gas-phase reaction TeH(OEt) → TeH2 + MeCHO by CCSD(T)//PBE0-D3(BJ) (remark: not checked against measurements) -> single-step barrier height in enthalpy at 298 K 253.7 kJ/mol
homogeneous gas reaction ZrCl$_{4}$ + H → ZrCl$_{3}$ + HCl (abstraction by H) by ωB97M-V//ωB97X-D3(BJ) (remark: this method missed its lab check on activation energies) -> doublet TS enthalpy relative to isolated reactants (T = 298 K) 41.2 kJ/mol
gas-phase addition of H$_{2}$ to MoO$_{2}$F$_{2}$ to form MoH(O)(OH)F$_{2}$ by PW6B95-D3(BJ)//ωB97X-D3(BJ) (remark: not checked against measurements) -> activation enthalpy ΔH‡ at 298 K for the singlet pathway from isolated reactants 160.1 kJ/mol
gas-phase reaction ZrEt(NMe2)3 → ZrH(NMe2)3 + C2H4 by ωB97M(2)//PBE0-D3(BJ) (remark: not checked against measurements) -> single-step barrier height in enthalpy at 298 K 137.9 kJ/mol
gas-phase reaction HfCl4 + Si(OCH3)(OSiH3)3 → Hf(CH3O)Cl3 + SiCl(OSiH3)3, second reactant: a molecular model of a methoxy group; surface modeled: silica by PW6B95-D3(BJ)//ωB97X-D3(BJ) (remark: not checked against measurements; the saddle lies below the separated products; another of the model's groups binds in the highest saddle, which may lie too low) -> activation enthalpy ΔH‡ at 298 K for the singlet pathway from isolated reactants -12.1 kJ/mol
gas-phase reaction Sb(NEt2)3 → SbH(NEt2)2 + EtN=CHMe by CCSD(T)//PBE0-D3(BJ) (remark: not checked against measurements) -> single-step barrier height in enthalpy at 298 K 250.1 kJ/mol
gas-phase reaction SiI3OCH3 → SiHI3 + HCHO by RPBE//PBE0-D3(BJ) (remark: the same calculation in ωB97M-V missed its lab check on main-group barriers) -> activation enthalpy of an individual reaction step at 298 K 286.4 kJ/mol
gas-phase reaction Co(MeCp)2 + NH3 → Co(MeCp)(NH2) + MeCpH by ωB97M(2)//PBE0-D3(BJ) (remark: not checked against measurements; the saddle lies below the separated products; far from the other functionals; a ground state's spin is unsure; the products need a change of spin; the barrier from the reactants' complex may be much higher) -> single-step enthalpy barrier at 298 K from separated reactants 172.7 kJ/mol
gas-phase reaction Ta(NtBu)(NEtMe)3 + H2O → Ta(NtBu)(NEtMe)2(OH) + HNEtMe by ωB97M-V//PBE0-D3(BJ) (remark: not checked against measurements; the reactants first form a complex; the barrier from the reactants' complex may be much higher) -> single-step enthalpy barrier at 298 K from separated reactants -8.6 kJ/mol, activation Gibbs energy ΔG‡ at 298 K and 1 bar for a single step, with separated reactants as the zero of energy 41 kJ/mol, activation Gibbs energy ΔG‡ at 500 K and 1 bar for a single step, with separated reactants as the zero of energy 75 kJ/mol, activation Gibbs energy ΔG‡ at 700 K and 1 bar for a single step, with separated reactants as the zero of energy 108 kJ/mol
gas-phase addition of N$_{2}$H$_{4}$ to MoO$_{2}$Cl$_{2}$ to form MoO(NH$_{2}$NH)(OH)Cl$_{2}$ by ωB97M-V//ωB97X-D3(BJ) (remark: not checked against measurements) -> activation enthalpy ΔH‡ at 298 K for the singlet pathway from isolated reactants 62.4 kJ/mol
the gas-phase reaction GaMe2(OMe) → GaHMe2 + HCHO by PBE0-D3(BJ) (remark: not checked against measurements; the saddle lies below the separated products) -> single-step barrier height in enthalpy at 298 K 147.5 kJ/mol, entropy of activation at 298 K and 1 bar (one step) -11 J/(mol K)
gas-phase reaction Al(dmap)(CH3)2 → Al(CH3N(CH3)CH2CH(CH2)O)(CH3) + CH4, dmap: 1-dimethylamino-2-propoxide by rev-vdW-DF2//PBE0-D3(BJ) (remark: the same calculation in ωB97M-V missed its lab check on main-group barriers) -> activation enthalpy of an individual reaction step at 298 K 252.5 kJ/mol
protonolysis reaction TaF$_{5}$ + (CH$_{3}$)$_{3}$CNH$_{2}$ → Ta((CH$_{3}$)$_{3}$CNH)F$_{4}$ + HF in the gas phase by ωB97M-V//ωB97X-D3(BJ) (remark: this method missed its lab check on activation energies; the saddle lies below the separated products) -> activation enthalpy ΔH‡ at 298 K for the singlet pathway from isolated reactants 36.8 kJ/mol
gas-phase reaction cyclo[CH2CH2CH2CHCH] → CpH + H2 by rev-vdW-DF2//PBE0-D3(BJ) (remark: the same calculation in ωB97M-V missed its lab check on main-group barriers) -> activation enthalpy of an individual reaction step at 298 K 204.0 kJ/mol
gas-phase protolysis Ru(C2H5)Cp(CO)2 + HI → Ru(C2H5)I(CO)2 + CpH by r2SCAN-D4//ωB97X-D3(BJ) (remark: the same calculation in ωB97M-V missed its lab check on activation energies) -> activation enthalpy ΔH‡ at 298 K for the singlet pathway from isolated reactants 95.6 kJ/mol
gas-phase reaction SrEt2 → SrHEt + C2H4 by ωB97M(2)//PBE0-D3(BJ) (remark: not checked against measurements; the saddle lies below the separated products) -> single-step barrier height in enthalpy at 298 K 80.5 kJ/mol
gas-phase reaction AlH2(SH) → AlH + H2S by CCSD(T)//PBE0-D3(BJ) (remark: not checked against measurements) -> single-step barrier height in enthalpy at 298 K 277.3 kJ/mol
the gas-phase reaction Nb(N(CH3)2)5 → Nb(CH3NCH2)(N(CH3)2)3 + HN(CH3)2 by r2SCAN+rVV10//PBE0-D3(BJ) (remark: the same calculation in ωB97M-V missed its lab check on main-group barriers) -> activation enthalpy of an individual reaction step at 298 K 120.5 kJ/mol
gas-phase reaction Ta(vinyl)F4 → TaHF4 + C2H2 by ωB97M(2)//PBE0-D3(BJ) (remark: not checked against measurements) -> single-step barrier height in enthalpy at 298 K 197.5 kJ/mol
gas-phase reaction Ba(OEt)2 → Ba(OH)(OEt) + C2H4 by ωB97M(2)//PBE0-D3(BJ) (remark: not checked against measurements) -> single-step barrier height in enthalpy at 298 K 250.5 kJ/mol
the gas-phase reaction Ag(NEtMe) → AgH + MeN=CHMe by r2SCAN-D4//PBE0-D3(BJ) (remark: not checked against measurements) -> single-step barrier height in enthalpy at 298 K 144.6 kJ/mol
gas-phase reaction CoCp(CO)2 + Si(OH)4 → Co(OSi(OH)3)(CO)2 + CpH, second reactant: a molecular model of a silanol, in a model with no Si-H; surface modeled: silica by ωB97M-V//ωB97X-D3(BJ) (remark: not checked against measurements; part of the path wasn't followed, so the barrier may be higher) -> activation enthalpy ΔH‡ at 298 K for the singlet pathway from isolated reactants 139.4 kJ/mol
gas-phase reaction Sr(Me-amd)2 + H2O → Sr(OH)(Me-amd) + HMe-amd, Me-amd: N,N'-dimethylacetamidinato by ωB97M(2)//PBE0-D3(BJ) (remark: not checked against measurements; the saddle lies below the separated products; the reactants first form a complex; the barrier from the reactants' complex may be much higher) -> single-step enthalpy barrier at 298 K from separated reactants -67.9 kJ/mol
gas-phase reaction Si(NHiPr)(OMe)3 → SiH(OMe)3 + HN=CMe2 by ωB97M-V//PBE0-D3(BJ) (remark: not checked against measurements) -> single-step barrier height in enthalpy at 298 K 299.1 kJ/mol, Δ‡G (one step, 298 K, 1 bar) 306 kJ/mol, Δ‡G (one step, 500 K, 1 bar) 308 kJ/mol, Δ‡G (one step, 700 K, 1 bar) 310 kJ/mol